Computed values

* KLaVO4 in P4/nmm: r2SCAN+rVV10 net magnetization 0.00 μ_B/atom